Relaxed structures from a DFT study of these cases, among others:
- a bilayer of GaSe-type Ga2SSe (Se-Ga-Ga-S from the bottom) on GaSe in AbbA BccB stacking; sites lettered from the bottom, anions in capitals, strained to a common lattice
- a bilayer of GaSe-type Ga2SSe (Se-Ga-Ga-S from the bottom) on GaSe in AbbA CaaC stacking; sites lettered from the bottom, anions in capitals, strained to a common lattice
- a bilayer of GaSe-type Ga2SSe (Se-Ga-Ga-S from the bottom) on GaSe midway between AbbA BccB and AbbA CaaC stacking; sites lettered from the bottom, anions in capitals, strained to a common lattice
- a bilayer of GaSe-type Ga2SSe (Se-Ga-Ga-S from the bottom) on GaSe in AbbA AbbA stacking; sites lettered from the bottom, anions in capitals, strained to a common lattice
- a bilayer of GaSe-type Ga2SSe (Se-Ga-Ga-S from the bottom) on GaSe sliding from AbbA BccB to AbbA CaaC stacking; sites lettered from the bottom, anions in capitals, strained to a common lattice
- a bilayer of GaSe-type Ga2SSe (Se-Ga-Ga-S from the bottom) on GaSe with its upper layer shifted 1/6 of the cell's long diagonal from AbbA AbbA stacking; sites lettered from the bottom, anions in capitals, strained to a common lattice
- a bilayer of GaSe-type Ga2SSe (Se-Ga-Ga-S from the bottom) on GaSe with its upper layer shifted 5/12 of the cell's long diagonal from AbbA AbbA stacking; sites lettered from the bottom, anions in capitals, strained to a common lattice
- a bilayer of GaSe-type Ga2SSe (Se-Ga-Ga-S from the bottom) on GaSe with its upper layer shifted 7/12 of the cell's long diagonal from AbbA AbbA stacking; sites lettered from the bottom, anions in capitals, strained to a common lattice

They can include metastable forms, forms that only their symmetry keeps from distorting, and reference structures, such as a clean host or a free molecule. Many lattices were held, and may come from another functional.

A free-standing sheet (4 Ga, 1 S and 3 Se atoms), relaxed in r2SCAN+rVV10:
8
Lattice="3.2098 -1.8532 0 3.2098 1.8532 0 0 0 27" pbc="T T F"
Se 0 0 6.808
Ga 2.14 0 7.991
Ga 2.14 0 10.421
Se 0 0 11.605
Se 0 0 15.556
Ga 2.14 0 16.74
Ga 2.14 0 19.176
S 0 0 20.192

A free-standing sheet (4 Ga, 1 S and 3 Se atoms), relaxed in r2SCAN+rVV10 with the layers' lateral shift held:
8
Lattice="3.2098 -1.8532 0 3.2098 1.8532 0 0 0 27" pbc="T T F"
Se 0.011 0 6.944
Ga 2.151 0 8.127
Ga 2.13 0 10.557
Se 6.407 0 11.741
Se 1.082 0 15.421
Ga 3.217 0 16.604
Ga 3.2 0 19.04
S 1.06 0 20.056

A free-standing sheet (4 Ga, 1 S and 3 Se atoms), relaxed in r2SCAN+rVV10:
8
Lattice="3.2098 -1.8532 0 3.2098 1.8532 0 0 0 27" pbc="T T F"
Se 0 0 7.124
Ga 2.14 0 8.307
Ga 2.14 0 10.737
Se 0 0 11.92
Se 2.14 0 15.242
Ga 4.28 0 16.423
Ga 4.28 0 18.86
S 2.14 0 19.876

A free-standing sheet (4 Ga, 1 S and 3 Se atoms), relaxed in r2SCAN+rVV10 with the layers' lateral shift held:
8
Lattice="3.2098 -1.8532 0 3.2098 1.8532 0 0 0 27" pbc="T T F"
Se 6.414 0 7.094
Ga 2.134 0 8.277
Ga 2.146 0 10.707
Se 0.006 0 11.891
Se 2.67 0 15.271
Ga 4.813 0 16.453
Ga 4.818 0 18.89
S 2.678 0 19.906

A free-standing sheet (4 Ga, 1 S and 3 Se atoms), relaxed in r2SCAN+rVV10 with the layers' lateral shift held:
8
Lattice="3.2098 -1.8532 0 3.2098 1.8532 0 0 0 27" pbc="T T F"
Se 6.418 0 7.067
Ga 2.138 0 8.25
Ga 2.143 0 10.68
Se 0.001 0 11.864
Se 3.211 0 15.298
Ga 5.352 0 16.481
Ga 5.348 0 18.917
S 3.208 0 19.933

A free-standing sheet (4 Ga, 1 S and 3 Se atoms), relaxed in r2SCAN+rVV10 with the layers' lateral shift held:
8
Lattice="3.2098 -1.8532 0 3.2098 1.8532 0 0 0 27" pbc="T T F"
Se 0.004 0 7.094
Ga 2.143 0 8.277
Ga 2.138 0 10.708
Se 6.415 0 11.891
Se 3.751 0 15.271
Ga 5.89 0 16.453
Ga 5.879 0 18.889
S 3.739 0 19.905

A free-standing sheet (4 Ga, 1 S and 3 Se atoms), relaxed in r2SCAN+rVV10:
8
Lattice="3.2098 -1.8532 0 3.2098 1.8532 0 0 0 27" pbc="T T F"
Se 0 0 7.125
Ga 2.14 0 8.308
Ga 2.14 0 10.738
Se 0 0 11.921
Se 4.28 0 15.241
Ga 0 0 16.423
Ga 0 0 18.859
S 4.28 0 19.875

A free-standing sheet (4 Ga, 1 S and 3 Se atoms), relaxed in r2SCAN+rVV10 with the layers' lateral shift held:
8
Lattice="3.2098 -1.8532 0 3.2098 1.8532 0 0 0 27" pbc="T T F"
Se 6.409 0 6.945
Ga 2.129 0 8.127
Ga 2.148 0 10.558
Se 0.013 0 11.742
Se 5.337 0 15.42
Ga 1.06 0 16.603
Ga 1.081 0 19.039
S 5.361 0 20.055

A free-standing sheet (4 Ga, 1 S and 3 Se atoms), relaxed in rev-vdW-DF2:
8
Lattice="3.2354 -1.8679 0 3.2354 1.8679 0 0 0 27" pbc="T T F"
Se 0 0 6.796
Ga 2.157 0 7.999
Ga 2.157 0 10.448
Se 0 0 11.654
Se 0 0 15.514
Ga 2.157 0 16.719
Ga 2.157 0 19.173
S 0 0 20.204

A free-standing sheet (4 Ga, 1 S and 3 Se atoms), relaxed in rev-vdW-DF2 with the layers' lateral shift held:
8
Lattice="3.2354 -1.8679 0 3.2354 1.8679 0 0 0 27" pbc="T T F"
Se 0.012 0 6.927
Ga 2.169 0 8.131
Ga 2.147 0 10.58
Se 6.457 0 11.785
Se 1.091 0 15.382
Ga 3.243 0 16.587
Ga 3.225 0 19.042
S 1.068 0 20.072

A free-standing sheet (4 Ga, 1 S and 3 Se atoms), relaxed in rev-vdW-DF2:
8
Lattice="3.2354 -1.8679 0 3.2354 1.8679 0 0 0 27" pbc="T T F"
Se 0 0 7.109
Ga 2.157 0 8.312
Ga 2.157 0 10.761
Se 0 0 11.967
Se 2.157 0 15.202
Ga 4.314 0 16.406
Ga 4.314 0 18.86
S 2.157 0 19.89

A free-standing sheet (4 Ga, 1 S and 3 Se atoms), relaxed in rev-vdW-DF2 with the layers' lateral shift held:
8
Lattice="3.2354 -1.8679 0 3.2354 1.8679 0 0 0 27" pbc="T T F"
Se 6.464 0 7.078
Ga 2.15 0 8.282
Ga 2.163 0 10.73
Se 0.007 0 11.936
Se 2.691 0 15.232
Ga 4.852 0 16.436
Ga 4.856 0 18.891
S 2.699 0 19.921

A free-standing sheet (4 Ga, 1 S and 3 Se atoms), relaxed in rev-vdW-DF2 with the layers' lateral shift held:
8
Lattice="3.2354 -1.8679 0 3.2354 1.8679 0 0 0 27" pbc="T T F"
Se 6.469 0 7.055
Ga 2.155 0 8.259
Ga 2.16 0 10.708
Se 0.001 0 11.913
Se 3.236 0 15.255
Ga 5.396 0 16.459
Ga 5.39 0 18.914
S 3.233 0 19.944

A free-standing sheet (4 Ga, 1 S and 3 Se atoms), relaxed in rev-vdW-DF2 with the layers' lateral shift held:
8
Lattice="3.2354 -1.8679 0 3.2354 1.8679 0 0 0 27" pbc="T T F"
Se 0.004 0 7.079
Ga 2.16 0 8.282
Ga 2.155 0 10.731
Se 6.465 0 11.936
Se 3.781 0 15.231
Ga 5.937 0 16.436
Ga 5.925 0 18.89
S 3.768 0 19.921

A free-standing sheet (4 Ga, 1 S and 3 Se atoms), relaxed in rev-vdW-DF2:
8
Lattice="3.2354 -1.8679 0 3.2354 1.8679 0 0 0 27" pbc="T T F"
Se 0 0 7.11
Ga 2.157 0 8.314
Ga 2.157 0 10.763
Se 0 0 11.967
Se 4.314 0 15.2
Ga 0 0 16.405
Ga 0 0 18.859
S 4.314 0 19.889

A free-standing sheet (4 Ga, 1 S and 3 Se atoms), relaxed in rev-vdW-DF2 with the layers' lateral shift held:
8
Lattice="3.2354 -1.8679 0 3.2354 1.8679 0 0 0 27" pbc="T T F"
Se 6.46 0 6.928
Ga 2.147 0 8.131
Ga 2.165 0 10.58
Se 0.013 0 11.786
Se 5.379 0 15.382
Ga 1.069 0 16.587
Ga 1.09 0 19.041
S 5.404 0 20.072

A free-standing sheet (4 Ga, 1 S and 3 Se atoms), relaxed in optB86b-vdW:
8
Lattice="3.2274 -1.8633 0 3.2274 1.8633 0 0 0 27" pbc="T T F"
Se 0 0 6.8
Ga 2.152 0 8.006
Ga 2.152 0 10.45
Se 0 0 11.659
Se 0 0 15.509
Ga 2.152 0 16.717
Ga 2.152 0 19.166
S 0 0 20.2

A free-standing sheet (4 Ga, 1 S and 3 Se atoms), relaxed in optB86b-vdW with the layers' lateral shift held:
8
Lattice="3.2274 -1.8633 0 3.2274 1.8633 0 0 0 27" pbc="T T F"
Se 0.013 0 6.929
Ga 2.164 0 8.136
Ga 2.141 0 10.58
Se 6.44 0 11.788
Se 1.089 0 15.38
Ga 3.236 0 16.587
Ga 3.217 0 19.037
S 1.065 0 20.07

A free-standing sheet (4 Ga, 1 S and 3 Se atoms), relaxed in optB86b-vdW:
8
Lattice="3.2274 -1.8633 0 3.2274 1.8633 0 0 0 27" pbc="T T F"
Se 0 0 7.109
Ga 2.152 0 8.315
Ga 2.152 0 10.759
Se 0 0 11.967
Se 2.152 0 15.201
Ga 4.303 0 16.408
Ga 4.303 0 18.858
S 2.152 0 19.891

A free-standing sheet (4 Ga, 1 S and 3 Se atoms), relaxed in optB86b-vdW with the layers' lateral shift held:
8
Lattice="3.2274 -1.8633 0 3.2274 1.8633 0 0 0 27" pbc="T T F"
Se 6.448 0 7.078
Ga 2.145 0 8.285
Ga 2.158 0 10.729
Se 0.007 0 11.937
Se 2.684 0 15.231
Ga 4.839 0 16.438
Ga 4.844 0 18.888
S 2.693 0 19.921

A free-standing sheet (4 Ga, 1 S and 3 Se atoms), relaxed in optB86b-vdW with the layers' lateral shift held:
8
Lattice="3.2274 -1.8633 0 3.2274 1.8633 0 0 0 27" pbc="T T F"
Se 6.453 0 7.055
Ga 2.149 0 8.261
Ga 2.155 0 10.706
Se 0.001 0 11.914
Se 3.228 0 15.254
Ga 5.382 0 16.461
Ga 5.377 0 18.911
S 3.225 0 19.944

A free-standing sheet (4 Ga, 1 S and 3 Se atoms), relaxed in optB86b-vdW with the layers' lateral shift held:
8
Lattice="3.2274 -1.8633 0 3.2274 1.8633 0 0 0 27" pbc="T T F"
Se 0.004 0 7.079
Ga 2.155 0 8.285
Ga 2.15 0 10.73
Se 6.45 0 11.937
Se 3.772 0 15.23
Ga 5.923 0 16.437
Ga 5.911 0 18.887
S 3.759 0 19.92

A free-standing sheet (4 Ga, 1 S and 3 Se atoms), relaxed in optB86b-vdW:
8
Lattice="3.2274 -1.8633 0 3.2274 1.8633 0 0 0 27" pbc="T T F"
Se 0 0 7.11
Ga 2.152 0 8.316
Ga 2.152 0 10.761
Se 0 0 11.968
Se 4.303 0 15.199
Ga 0 0 16.407
Ga 0 0 18.857
S 4.303 0 19.89

A free-standing sheet (4 Ga, 1 S and 3 Se atoms), relaxed in optB86b-vdW with the layers' lateral shift held:
8
Lattice="3.2274 -1.8633 0 3.2274 1.8633 0 0 0 27" pbc="T T F"
Se 6.443 0 6.929
Ga 2.141 0 8.136
Ga 2.161 0 10.58
Se 0.014 0 11.788
Se 5.365 0 15.379
Ga 1.066 0 16.587
Ga 1.088 0 19.037
S 5.391 0 20.07

A free-standing sheet (4 Ga, 1 S and 3 Se atoms), relaxed in LDA:
8
Lattice="3.1713 -1.8309 0 3.1713 1.8309 0 0 0 27" pbc="T T F"
Se 0 0 6.886
Ga 2.114 0 8.075
Ga 2.114 0 10.477
Se 0 0 11.667
Se 0 0 15.496
Ga 2.114 0 16.685
Ga 2.114 0 19.093
S 0 0 20.113

A free-standing sheet (4 Ga, 1 S and 3 Se atoms), relaxed in LDA with the layers' lateral shift held:
8
Lattice="3.1713 -1.8309 0 3.1713 1.8309 0 0 0 27" pbc="T T F"
Se 0.009 0 7.024
Ga 2.123 0 8.212
Ga 2.107 0 10.615
Se 6.333 0 11.805
Se 1.066 0 15.358
Ga 3.176 0 16.547
Ga 3.165 0 18.955
S 1.05 0 19.975

A free-standing sheet (4 Ga, 1 S and 3 Se atoms), relaxed in LDA:
8
Lattice="3.1713 -1.8309 0 3.1713 1.8309 0 0 0 27" pbc="T T F"
Se 0 0 7.238
Ga 2.114 0 8.426
Ga 2.114 0 10.828
Se 0 0 12.02
Se 2.114 0 15.144
Ga 4.228 0 16.333
Ga 4.228 0 18.742
S 2.114 0 19.762

A free-standing sheet (4 Ga, 1 S and 3 Se atoms), relaxed in LDA with the layers' lateral shift held:
8
Lattice="3.1713 -1.8309 0 3.1713 1.8309 0 0 0 27" pbc="T T F"
Se 6.336 0 7.202
Ga 2.108 0 8.391
Ga 2.121 0 10.793
Se 0.007 0 11.983
Se 2.639 0 15.179
Ga 4.756 0 16.369
Ga 4.759 0 18.777
S 2.645 0 19.797

A free-standing sheet (4 Ga, 1 S and 3 Se atoms), relaxed in LDA with the layers' lateral shift held:
8
Lattice="3.1713 -1.8309 0 3.1713 1.8309 0 0 0 27" pbc="T T F"
Se 6.34 0 7.171
Ga 2.112 0 8.359
Ga 2.117 0 10.761
Se 0.002 0 11.952
Se 3.173 0 15.211
Ga 5.288 0 16.401
Ga 5.283 0 18.809
S 3.169 0 19.829

A free-standing sheet (4 Ga, 1 S and 3 Se atoms), relaxed in LDA with the layers' lateral shift held:
8
Lattice="3.1713 -1.8309 0 3.1713 1.8309 0 0 0 27" pbc="T T F"
Se 0.003 0 7.203
Ga 2.117 0 8.392
Ga 2.113 0 10.794
Se 6.338 0 11.984
Se 3.706 0 15.178
Ga 5.82 0 16.368
Ga 5.808 0 18.776
S 3.694 0 19.796

A free-standing sheet (4 Ga, 1 S and 3 Se atoms), relaxed in LDA:
8
Lattice="3.1713 -1.8309 0 3.1713 1.8309 0 0 0 27" pbc="T T F"
Se 0 0 7.239
Ga 2.114 0 8.427
Ga 2.114 0 10.83
Se 0 0 12.02
Se 4.228 0 15.142
Ga 0 0 16.332
Ga 0 0 18.741
S 4.228 0 19.76

A free-standing sheet (4 Ga, 1 S and 3 Se atoms), relaxed in LDA with the layers' lateral shift held:
8
Lattice="3.1713 -1.8309 0 3.1713 1.8309 0 0 0 27" pbc="T T F"
Se 6.335 0 7.025
Ga 2.107 0 8.213
Ga 2.12 0 10.615
Se 0.009 0 11.805
Se 5.276 0 15.357
Ga 1.05 0 16.547
Ga 1.065 0 18.955
S 5.294 0 19.975

A free-standing sheet (4 Ga, 1 S and 3 Se atoms), relaxed in r2SCAN+rVV10 with the layers' lateral shift held:
8
Lattice="3.2098 -1.8532 0 3.2098 1.8532 0 0 0 27" pbc="T T F"
Se 3.209 1.84 7.02
Ga 2.138 -0.013 8.203
Ga 2.142 0.011 10.634
Se 3.211 -1.838 11.817
Se 3.211 0.451 15.345
Ga 5.352 0.455 16.528
Ga 5.348 0.474 18.964
S 3.208 0.474 19.98
